Relaxed structures from a DFT study of interstitial O near the interface of Al2SiO5 on GaN(0001)

They can include metastable forms and reference structures, such as a clean host or a free molecule. Learned potentials proposed many of the starting structures, and made any amorphous part.

A periodic cell (Al60Ga150H8N150O153Si30), relaxed in HSE06:
551
Lattice="11.037 11.47 0 -11.92 11.47 0 0.5053 -0.5656 23.5528" pbc="T T T"
N 0.993 10.107 0.042
N -8.343 12.403 0.037
N 0.451 1.676 0.069
N 2.679 3.965 0.088
N -3.421 5.561 0.102
N -1.183 7.835 0.058
N -4.27 8.623 0.085
N 7.239 8.611 0.065
N -10.493 10.147 0.055
N -2.1 10.865 0.081
N 9.373 10.875 0.096
N 3.135 12.386 0.051
N 0.023 13.133 0.072
N 2.248 15.436 0.106
N -3.84 17.022 0.082
N -1.637 19.319 0.08
N 1.854 7.08 0.251
Ga -3.464 12.194 0.492
Ga 8.005 12.19 0.524
Ga -6.548 12.98 0.501
Ga 4.931 12.962 0.513
Ga -4.357 15.202 0.537
Ga 3.184 19.013 0.544
Ga -0.815 3.019 0.64
Ga -1.615 6.018 0.621
Ga -4.799 6.835 0.642
Ga 3.719 7.559 0.622
Ga 5.844 9.843 0.562
Ga -5.652 9.852 0.583
Ga 2.805 10.544 0.6
Ga -8.673 10.565 0.603
Ga -1.244 14.472 0.642
Ga 7.114 15.208 0.561
Ga -7.426 15.996 0.581
Ga 4.057 15.992 0.598
Ga 0.974 16.771 0.643
Ga -2.043 17.475 0.622
Ga -5.21 18.295 0.632
Ga 1.389 5.233 0.71
Ga -2.546 9.068 0.714
Ga -11.821 11.39 0.726
Ga -0.327 11.374 0.71
Ga -9.688 13.663 0.692
Ga 1.796 13.662 0.702
Ga 0.143 19.809 0.668
Ga -2.982 20.555 0.738
Ga 0.51 8.39 0.798
N -3.89 3.742 2.528
N -7.869 7.567 2.542
N -5.646 9.891 2.545
N 5.839 9.882 2.534
N -3.454 12.16 2.478
N 8.022 12.157 2.5
N -6.531 12.923 2.481
N 4.948 12.915 2.493
N -4.327 15.211 2.51
N -0.8 2.988 2.592
N 1.416 5.279 2.644
N -1.661 6.045 2.587
N -4.766 6.814 2.598
N 3.633 7.565 2.593
N -2.541 9.1 2.64
N -8.729 10.624 2.564
N 2.749 10.613 2.568
N -11.831 11.385 2.643
N -0.349 11.381 2.635
N -9.634 13.666 2.618
N 1.845 13.664 2.626
N -1.239 14.453 2.591
N -7.418 15.974 2.556
N 4.061 15.972 2.567
N 0.982 16.769 2.593
N -2.096 17.512 2.577
N -5.198 18.279 2.589
N 0.116 19.808 2.6
N 0.528 8.357 2.705
N -2.976 20.572 2.652
Ga 0.519 1.709 3.249
Ga -2.577 2.471 3.179
Ga 2.752 3.991 3.22
Ga -0.356 4.767 3.241
Ga -3.443 5.528 3.189
Ga -6.542 6.293 3.181
Ga 4.954 6.282 3.199
Ga -4.333 8.601 3.207
Ga 7.15 8.595 3.208
Ga -7.409 9.345 3.185
Ga 4.079 9.351 3.206
Ga -10.481 10.122 3.242
Ga -2.133 10.897 3.221
Ga 9.346 10.9 3.235
Ga -5.21 11.665 3.171
Ga 6.266 11.656 3.179
Ga -8.281 12.399 3.199
Ga 3.196 12.394 3.203
Ga 0.077 13.174 3.249
Ga -3.016 13.939 3.17
Ga -6.091 14.704 3.161
Ga 5.383 14.7 3.171
Ga 2.303 15.469 3.202
Ga -0.781 16.237 3.216
Ga -3.874 16.994 3.182
Ga 1.438 18.536 3.24
Ga -1.648 19.288 3.238
Ga 1.877 7.066 3.255
Ga -1.237 7.817 3.278
Ga 0.997 10.139 3.281
N -2.56 2.464 5.135
N -3.438 5.525 5.148
N -6.538 6.293 5.139
N -7.412 9.354 5.148
N -5.201 11.656 5.134
N 6.274 11.652 5.139
N -2.998 13.935 5.129
N -6.086 14.703 5.122
N 5.387 14.701 5.129
N -3.871 16.995 5.141
N 0.534 1.698 5.196
N 2.746 3.986 5.172
N -0.346 4.759 5.181
N 4.951 6.287 5.151
N 1.867 7.063 5.199
N -1.226 7.828 5.214
N -4.328 8.598 5.162
N 7.154 8.595 5.161
N 4.07 9.357 5.163
N -10.493 10.125 5.188
N 0.987 10.133 5.219
N -2.116 10.892 5.171
N 9.362 10.892 5.178
N -8.289 12.403 5.157
N 3.186 12.402 5.162
N 0.092 13.167 5.197
N 2.298 15.46 5.16
N -0.778 16.23 5.162
N 1.425 18.535 5.185
N -1.653 19.301 5.183
Ga 0.092 -0.087 5.83
Ga 2.308 2.206 5.812
Ga -0.798 2.974 5.793
Ga -3.887 3.737 5.768
Ga 4.513 4.507 5.781
Ga 1.428 5.269 5.799
Ga -1.673 6.033 5.793
Ga -4.776 6.803 5.768
Ga 6.713 6.801 5.772
Ga -7.838 7.572 5.801
Ga 3.644 7.568 5.802
Ga 0.55 8.344 5.834
Ga -2.565 9.106 5.806
Ga 8.922 9.1 5.795
Ga -5.655 9.87 5.789
Ga 5.83 9.867 5.797
Ga -8.725 10.622 5.819
Ga 2.756 10.624 5.838
Ga -0.354 11.388 5.84
Ga -3.438 12.162 5.792
Ga 8.036 12.161 5.794
Ga -6.528 12.928 5.775
Ga 4.946 12.926 5.781
Ga 1.865 13.68 5.812
Ga -1.236 14.45 5.785
Ga -4.322 15.208 5.763
Ga 4.065 15.982 5.773
Ga 0.989 16.744 5.795
Ga -2.102 17.508 5.776
Ga 0.113 19.815 5.827
N -0.786 2.972 7.739
N -3.883 3.732 7.721
N 4.504 4.509 7.731
N 1.431 5.271 7.744
N -1.655 6.035 7.731
N -4.779 6.798 7.719
N 6.708 6.798 7.72
N -7.835 7.569 7.747
N 3.645 7.562 7.745
N 8.928 9.094 7.748
N -5.658 9.871 7.746
N 5.825 9.868 7.748
N -3.422 12.159 7.743
N 8.05 12.158 7.742
N -6.534 12.933 7.723
N 4.936 12.933 7.727
N -1.224 14.449 7.736
N -4.316 15.205 7.716
N 4.059 15.984 7.725
N 0.994 16.748 7.742
N -2.088 17.511 7.718
N 0.085 -0.095 7.793
N 2.303 2.201 7.778
N 0.565 8.358 7.787
N -2.554 9.097 7.757
N -8.731 10.62 7.783
N 2.748 10.616 7.798
N -0.357 11.378 7.802
N 1.861 13.675 7.782
N 0.126 19.832 7.779
Ga -3.436 5.532 8.309
Ga -5.202 11.666 8.34
Ga 6.27 11.667 8.343
Ga -3.866 17.004 8.304
Ga 0.522 1.696 8.39
Ga -2.548 2.472 8.371
Ga 2.749 4.001 8.384
Ga -0.332 4.755 8.353
Ga -6.538 6.283 8.399
Ga 4.947 6.282 8.394
Ga 1.888 7.055 8.382
Ga -1.209 7.822 8.36
Ga -4.33 8.58 8.359
Ga 7.154 8.581 8.362
Ga -7.415 9.334 8.432
Ga 4.071 9.324 8.43
Ga -2.131 10.868 8.428
Ga 9.344 10.868 8.417
Ga -8.276 12.396 8.401
Ga 3.197 12.395 8.412
Ga 0.08 13.17 8.393
Ga -2.983 13.946 8.371
Ga -6.091 14.718 8.357
Ga 5.376 14.718 8.36
Ga 2.31 15.477 8.388
Ga -0.767 16.232 8.353
Ga 1.446 18.531 8.385
Ga -1.645 19.297 8.359
Ga -10.488 10.142 8.466
Ga 0.988 10.138 8.471
N -3.412 5.543 10.233
N -3.839 17.017 10.229
N -2.532 2.488 10.329
N -0.319 4.745 10.299
N 4.946 6.257 10.35
N 1.896 7.044 10.312
N -1.172 7.803 10.296
N -4.339 8.564 10.296
N 7.142 8.568 10.3
N -5.199 11.692 10.266
N 6.263 11.697 10.263
N -2.966 13.962 10.332
N -6.093 14.735 10.302
N 5.368 14.734 10.306
N -0.749 16.227 10.303
N 1.455 18.529 10.317
N -1.607 19.286 10.296
N 0.509 1.69 10.354
N 2.737 3.999 10.351
N -6.543 6.26 10.357
N -7.417 9.31 10.392
N 4.071 9.288 10.381
N -2.163 10.852 10.407
N 9.303 10.858 10.394
N -8.268 12.395 10.366
N 3.195 12.384 10.381
N 0.063 13.165 10.356
N 2.3 15.477 10.356
N -10.495 10.18 10.476
N 0.978 10.166 10.485
Ga -3.884 3.787 10.847
Ga -1.653 6.03 10.843
Ga -2.084 17.514 10.845
Ga 2.294 2.2 10.877
Ga 1.422 5.291 10.939
Ga -4.764 6.775 10.887
Ga 6.724 6.775 10.883
Ga 0.582 8.315 10.927
Ga -5.632 9.881 10.888
Ga 5.843 9.883 10.897
Ga -6.501 12.937 10.924
Ga 4.959 12.937 10.937
Ga 1.847 13.678 10.88
Ga -4.313 15.267 10.854
Ga 0.994 16.776 10.948
Ga 0.144 19.802 10.937
Ga -0.78 2.996 10.968
Ga 4.501 4.504 11.01
Ga -2.569 9.009 10.993
Ga 8.91 9.019 10.994
Ga -0.427 11.408 11.044
Ga 11.04 11.403 11.028
Ga -3.47 12.182 10.952
Ga 7.99 12.184 10.954
Ga -1.215 14.48 10.973
Ga 4.057 15.977 11.043
Ga -7.842 7.524 11.105
Ga 3.636 7.508 11.102
Ga -8.665 10.615 11.115
Ga 2.816 10.586 11.104
H -2.467 8.617 12.472
H -2.896 20.115 12.476
O -5.485 10.306 12.607
O 6.019 10.37 12.6
O 2.266 2.047 12.745
O -3.917 3.822 12.692
O -1.7 5.644 12.683
O -4.642 6.4 12.673
O 0.971 8.158 12.731
O 1.79 13.581 12.739
O -4.32 15.301 12.706
O -2.113 17.151 12.69
O -5.058 17.874 12.667
O 0.55 19.713 12.739
O 1.147 5.429 12.833
O -3.551 12.542 12.821
O 7.898 12.564 12.818
O -6.424 13.281 12.789
O 5.005 13.294 12.795
O 0.755 16.95 12.847
O -0.399 0.363 12.873
O -0.365 3.13 12.875
O 4.178 4.146 12.869
O 3.553 7.018 12.872
O 3.309 10.425 12.866
O -8.193 10.652 12.898
O -0.816 11.854 12.898
O -0.806 14.645 12.877
O 3.717 15.64 12.917
O 3.134 18.571 12.887
Al -4.768 13.729 13.406
Al 6.662 13.731 13.415
Al 0.626 1.743 13.495
Al -0.366 4.802 13.478
Al -3.297 5.417 13.488
Al 0.18 13.265 13.512
Al -0.763 16.321 13.476
Al -3.704 16.913 13.505
Al -8.015 13.71 13.555
Al 3.417 13.711 13.601
Al 2.127 6.612 13.748
Al 1.733 18.131 13.789
Al -2.395 11.642 13.873
Al 9.064 11.667 13.861
O -3.316 10.078 13.976
O 8.155 10.102 13.984
Si -5 10.055 14.079
Si 6.471 10.093 14.082
Si 0.566 8.791 14.159
Si 0.144 20.32 14.178
Al -5.114 7.03 14.282
Al 6.375 7.063 14.262
Si 4.298 4.771 14.39
O -0.969 8.863 14.445
O 1.358 10.162 14.432
Si 2.88 10.786 14.358
Si -8.594 10.871 14.425
Si 3.84 16.23 14.45
O -10.096 10.213 14.489
O -1.397 20.379 14.452
O -3.338 7.027 14.601
O -5.507 8.636 14.633
O 5.952 8.664 14.589
O 2.99 12.354 14.613
O -3.773 18.527 14.593
O 5.536 5.646 14.809
Al -2.627 8.621 14.824
Al 8.864 8.65 14.819
O -8.386 12.452 14.765
O 5.125 17.061 14.842
O -2.749 4.477 14.867
O -3.141 15.994 14.9
O 2.894 5.38 15.024
O 1.156 7.497 15.04
O 0.823 1.604 15.142
O -4.686 13.846 15.079
O 6.64 13.888 15.084
O -7.707 14.719 15.068
O 3.636 14.719 15.133
O 2.523 16.992 15.103
O 0.74 19.024 15.054
O -5.392 11.159 15.152
O 6.064 11.194 15.158
O 0.348 13.224 15.186
O -0.695 16.75 15.241
O -0.326 5.221 15.255
O 9.237 12.264 15.429
O -2.155 12.187 15.459
O -7.884 10.311 15.846
O 3.581 10.295 15.816
Si -1.76 4.745 16.036
Si -2.104 16.263 16.029
Al 0.099 6.714 16.388
O -2.831 9.238 16.39
O 8.616 9.233 16.389
Al -0.32 18.274 16.415
Al -8.038 13.677 16.544
Al -6.227 11.016 16.649
Al 5.192 11.097 16.638
Al 0.644 12.312 16.556
Si -5.13 13.897 16.568
Si 6.225 13.91 16.584
Al 1.168 1.042 16.677
Al 2.576 4.753 16.794
O 0.779 10.598 16.844
O -6.445 12.908 16.819
O 4.856 13 16.836
Al 3.189 13.902 16.763
O -1.489 3.374 16.896
O -1.764 14.892 16.864
O 1.476 3.385 16.969
O -1.793 6.095 16.973
O -10.646 10.738 16.954
Al -2.369 12.751 17.02
Al 9.007 12.752 17.007
O 1.354 15 16.986
Al 2.349 16.546 16.976
O -2.152 17.628 16.954
O -5.369 15.335 17.188
O 1.528 6.107 17.268
O -9.099 12.512 17.338
O 2.261 12.466 17.293
O 6.18 15.352 17.251
O -0.712 19.724 17.305
O -0.256 8.122 17.351
Al -8.783 10.684 17.404
Al 2.685 10.658 17.357
O 1.027 17.687 17.416
O 7.307 13.052 17.537
O 3.912 3.78 17.589
O 4.056 6.769 17.555
O -4.041 13.122 17.556
O -4.774 6.785 17.749
O 6.546 10.116 17.749
Al -0.186 14.726 17.71
O 3.583 15.387 17.746
O 3.448 18.103 17.712
Al 0.024 3.229 17.826
O 6.805 6.795 17.773
Si -3.294 9.68 17.814
Si 8.155 9.687 17.808
O -4.904 10.117 17.763
O -0.228 1.396 17.926
Si 0.44 9.409 17.914
O -0.603 12.859 17.875
Si -0.016 20.974 17.943
O 2.075 9.047 18.073
Al -3.056 6.722 18.245
Al 2.515 7.312 18.166
O -9.433 9.092 18.18
O -7.216 10.792 18.203
O 4.235 10.803 18.196
O -2.507 11.163 18.221
O 8.926 11.181 18.2
Al -3.411 18.229 18.243
Si -6.159 6.908 18.542
Si 5.384 6.932 18.497
Al -6.469 15.525 18.522
Al 1.968 18.828 18.456
Al 5.126 15.564 18.613
O -2.998 8.432 18.797
O 8.518 8.47 18.814
Al -6.004 10.068 19.231
Al 5.467 10.074 19.219
O -0.175 10.173 19.162
O -0.563 15.541 19.198
O -0.682 21.663 19.209
O -0.253 4.085 19.284
O -2.72 5.323 19.323
O -6.492 8.317 19.289
O 5.064 8.312 19.338
Al -1.125 11.583 19.257
Al 10.286 11.601 19.262
O -3.013 16.805 19.272
Al -4.392 13.228 19.402
Al 7.053 13.19 19.391
O -2.39 2.556 19.502
O 5.333 5.567 19.476
O -2.761 14.037 19.518
O -5.762 14.295 19.608
O 4.936 17.067 19.567
O 5.72 14.279 19.66
Si -2.121 15.568 19.683
Si -1.816 4.106 19.771
O 2.094 6.902 19.753
O 6.67 11.523 19.949
O -4.835 11.56 19.959
O 1.625 18.441 20.055
O -0.829 0.887 20.911
O -1.227 12.361 20.89
Si 2.539 6.341 21.128
O -6.143 10.043 21.09
O 5.35 10.055 21.101
O 2.296 4.746 21.244
O -0.05 5.93 21.224
O 1.372 2.592 21.326
O 2.939 9.064 21.267
O -10.199 11.113 21.322
O 1.272 11.057 21.341
O -4.291 13.447 21.34
O 0.977 14.027 21.334
O -1.779 15.299 21.314
O 1.884 16.192 21.323
O -2.52 18.778 21.322
O -1.472 3.768 21.378
O -2.144 7.401 21.363
O -5.159 7.51 21.384
O 6.382 7.488 21.366
O 0.213 8.627 21.402
O -8.561 9.065 21.375
O -3.471 9.881 21.356
O 8.039 9.863 21.369
O 7.155 13.382 21.376
O 4.143 14.038 21.444
O -7.342 14.156 21.406
Al 0.375 4.258 21.535
Al -5.832 5.88 21.529
Al 5.707 5.875 21.503
O 4.09 6.658 21.455
Al -6.886 8.448 21.546
Al 4.614 8.454 21.493
Si -4.747 10.831 21.487
Si 6.756 10.816 21.491
Al -2.492 13.62 21.508
Si -5.705 14.422 21.498
Si 5.762 14.383 21.542
O 6.205 15.929 21.52
O -5.206 15.95 21.474
O -0.125 17.509 21.498
Si 1.95 17.825 21.503
O 3.587 18.158 21.519
O -0.21 20.125 21.474
Al -2.104 2.097 21.556
Al 0.031 15.698 21.593
Al 7.944 8.147 21.722
Al -3.598 8.177 21.749
Al 0.801 1.006 21.766
Al 3.003 3.234 21.796
Si -0.625 7.29 21.819
Si 1.517 9.527 21.799
Si -9.968 9.608 21.833
Al 0.391 12.443 21.769
Al 2.6 14.669 21.817
Si -1.036 18.792 21.881
O 1.866 6.932 22.509
H -2.942 5.005 22.637
H -1.584 10.214 22.617
H 9.876 10.235 22.632
H -7.893 11.831 22.572
H 3.59 11.824 22.585
H -3.367 16.474 22.617
N -4.758 11.145 23.264
N 6.731 11.128 23.273
N -2.463 13.401 23.413
N -5.623 14.175 23.409
N 5.855 14.161 23.444
N 1.865 17.996 23.386
N -2.039 1.92 23.453
N 0.204 4.194 23.508
N -6.017 5.722 23.549
N 5.491 5.721 23.53
N 4.625 8.736 23.486
N -6.865 8.751 23.511
N -0.227 15.642 23.53
